Computed values

dried a-SiO2 substrate with strained Si exposed at the surface and free OH at 1.4 groups/nm², reaction MoOCl4 → MoOCl2* + Cl* + Cl* (in which further bonds part too, opening one of the surface's Si-O bonds), 1.45 nm² supercell by optB88-vdW//r²SCAN+rVV10 (remark: r2SCAN+rVV10 missed its lab check on barriers; a lower path may exist; one patch of a glass that a learned potential made; the slab has a lower form) => energy barrier with respect to the adsorbed state 0.01 eV, energy of the transition state with respect to the separated reactants -0.87 eV
H/Si(100)-(2×1) with H-Si-Si-H dimers, etch step (*O)(*Si)(*SiH)SiF + HF(g) + H2O(g) → (*O)(*SiH)SiF2 + *SiH + H2O(g) (HF breaking the Si-Si back bond, with H2O as the proton's relay; O inserted in one of its back bonds), 1.18 nm² surface cell by RPBE//r²SCAN+rVV10 (remark: r2SCAN+rVV10 missed its lab check on barriers; a higher saddle may lie on the way; the saddle covers only a later part of the step) => reaction barrier measured from the adsorbed initial state 1.13 eV, energy of the transition state with respect to the infinitely separated reactants 0.97 eV
amorphous HfO2 slab terminated by 6.7 F per nm², reaction BuSH → SBu* + H* (by S-H scission; BuSH = butanethiol), 1.19 nm² supercell by r²SCAN+rVV10 (remark: this method missed its lab check on barriers; includes a rearrangement of the surface; one patch of a glass that a learned potential made; the slab has a lower form) => energy barrier with respect to the adsorbed state 0.85 eV
clean Si(001)-(2×1) surface, reaction AsH2C(CH3)3(g) → AsHC(CH3)3* + H* (dissociative adsorption; AsHC(CH3)3 goes to the Si atom and H to the Ge atom) at neighbouring atoms of two dimers in one row (bare Si and bare Ge), 2.36 nm² surface cell by HSE06-D3(BJ)//r²SCAN+rVV10 (remark: r2SCAN+rVV10 missed its lab check on barriers; a state with two lone dangling bonds may have a lower, spin-polarized form) => activation energy with respect to the adsorbed reactant 0.57 eV, ETS − E(separated reactants) -1.14 eV, reverse barrier 0.98 eV
amorphous Si3N4 with surface densities of 4.3 NH2 and 4.3 NH per nm², reaction NH2* + iPrOH → OiPr* + NH3 (iPrOH = isopropanol), 1.16 nm² supercell by rev-vdW-DF2//r²SCAN+rVV10 (remark: r2SCAN+rVV10 missed its lab check on barriers; its edge-sharing tetrahedra may be unusually reactive; one patch of a glass that a learned potential made; the slab has a lower form) => energy barrier with respect to the adsorbed state 1.49 eV, energy of the transition state with respect to the separated reactants 0.65 eV
bare TiN(100), reaction NMe3 → C3H8N* + H* (by C-H scission, with the H going to the surface's N; NMe3 = trimethylamine), 1.16 nm² cell by RPBE//r²SCAN+rVV10 (remark: r2SCAN+rVV10 missed its lab check on barriers) => energy barrier with respect to the adsorbed state 1.64 eV, energy of the transition state with respect to the separated reactants 1.72 eV